Calculated properties

crystal  space group  system  experimental value  theory  remark  result
AuCuIn₂  No. 123  at p = 10 GPa  -  r2SCAN  -  lowest Γ-point phonon frequency excluding acoustic modes (imaginary reported as negative) 72.99 cm^-1
LaLuO₈V₂  No. 119  -  -  PBEsol  -  Voigt–Reuss–Hill shear modulus 43.58 GPa; VRH Young's modulus 117.4 GPa; C11 225.0 GPa; C12 45.45 GPa; C13 83.30 GPa
WNi6In  P4/mmm  -  -  PET-OMat-S (machine-learned potential)  -  B0 186 GPa
Pt5Se6Te4  P3m1  at 2 GPa  -  BEEF-vdW  -  cell volume per atom 22.7 Å^3/atom
AgAlCd₂Se₄  No. 121  -  -  PET-MAD-S 1.6 (machine-learned potential)  -  B0 51 GPa
CaPt₂Y  No. 123  -1.5% [001] uniaxial strain  -  HSE06  -  density of electronic states g(E) within roughly 0.2 eV on either side of the Fermi level 0.397 states/eV per atom; mean magnitude of the group velocity on the Fermi surface 6.919 10⁵ m/s; E_strained − E_unstrained 1.002 meV per atom; σ (uniaxial, tension positive) -0.785 GPa
rock-salt CdS  Fm-3m  -  CdS (P63mc): electron mobility = 350 cm²/(V s) (300 K, undoped)  PBEsol on HSE06 bands + spin-orbit coupling  doubtful: the k-mesh, or the interpolation on it, may be too coarse  one-third of the trace of the electron mobility tensor at 300 K 194.4 cm² V⁻¹ s⁻¹; electron mobility μe in the loading direction at T = 300 K 194.4 cm² V⁻¹ s⁻¹; mean transverse electron mobility (⊥ to the loading axis, 300 K) 194.4 cm² V⁻¹ s⁻¹
AsGa₆N₂P₂Sb  No. 1  -  -  LDA  doubtful: it includes the strain energy of another functional's geometry  ΔEf -0.27 eV atom⁻¹
ScZrAl4  F-43m  -  -  r2SCAN  -  density of electronic states g(E) within roughly 0.2 eV on either side of the Fermi level 0.362 states/eV per atom; Drude plasma energy ħω_p averaged over directions 2.800 eV; ρ × λ (directional average) 25.92 10⁻¹⁶ Ω m²
AgInZn  No. 216  -  -  SG4  without LO-TO splitting  highest-frequency Γ mode without LO–TO splitting 158 cm^-1
AgScSe₂  No. 160  +3% axial strain along [0001] at fixed cross-section  -  N12-SX  -  computed energy gap 1.65 eV
post-perovskite MgO₃Si  -  shear strain of +2.25% between the [010] and [100] directions  unstrained MgO3Si (enstatite, Pbca): band gap = 8.8 eV (300 K, normal-incidence specular reflectance)  HISS  -  computed direct gap Eg,dir 8.631 eV; E_strained − E_unstrained 1.053 meV per atom; σ_shear 1.879 GPa